Calculated properties

We ran CCSD(T)//ωB97X-D3(BJ) on the dissociative attachment process e + GeCl$_2$Br → Br + GeCl$_2$⁻ in the gas phase (remark: not checked against measurements) and found that its thermochemical threshold energy at 0 K is -0.12 eV.
We ran binary-encounter-Bethe (BEB) theory on Hartree-Fock orbitals with an ωB97M-V threshold on gaseous CF3NF2 (name: pentafluoromethylamine) (remark: not checked against measurements) and found that its electron energy at the peak of the ionization cross section is 128 eV.
When (Mg, Ti)-codoped w-AlN with Mg on 8.33% and Ti on 8.33% of cation sites (single-domain (0001) epitaxial film, +2% biaxial strain, alloy modeled by one Al$_{40}$Mg$_4$Ti$_4$N$_{48}$ SQS) is calculated with r²SCAN+rVV10 (remark: not checked against measurements), the elastic constant C11 is 337 GPa, the elastic constant C12 is 118 GPa, the elastic constant C13 is 114 GPa, the elastic constant C33 is 252 GPa and the elastic constant C44 is 121 GPa.
When an In atom (bonded to 4 O at 2.01 to 2.12 Å) in amorphous InGaZnO4 (cooled at 3 K/ps) (defect-free, quenched sample 2) is calculated with HSE06 on r²SCAN geometries (remark: such values missed their lab check, which had only other elements; a learned potential made the glass), the quadrupole coupling C_Q of ¹¹⁵In is -319 MHz.